Calculations on PtRuO4 (P21/c) with DFT-r2SCAN yield a mean electron mass of 0.79 electron masses.